Calculated properties

r2SCAN+D4 gives 3R-InSe a calculated band gap of 0.84 eV. Measurements on InSe (R3m) find a band gap of 1.25 eV (γ, single crystal, 298 K, PL peak energy, exfoliated multilayer flake about 20 nm thick, photoluminescence).